First-principles data

[PBE0-D3(BJ) on r²SCAN+rVV10 geometries] amorphous organosilicate dielectric (SiCOH) averaging 0.67 methyl groups per silicon atom (simulated as Si₂₇C₁₈O₄₅H₅₄), reaction Si-CH3 + HF → Si-F + CH4 of one molecule with one Si-CH3 bond, at a typical Si–C linkage of 1.84 Å, target Si bonded to 3 O and 1 C, leaving C to 3 H and 1 Si, with Si–C–X angles of 110°, 111° and 111° (remark: the glass is a bond-switching model): calculated band gap E_g at Γ of the pristine host (no molecule present) = 7.88 eV, calculated Γ-point band gap of the supercell in the pre-reaction complex = 8.05 eV, calculated E_g(Γ) at the transition state = 7.74 eV, calculated HOMO–LUMO gap of the product cell at Γ = 8.01 eV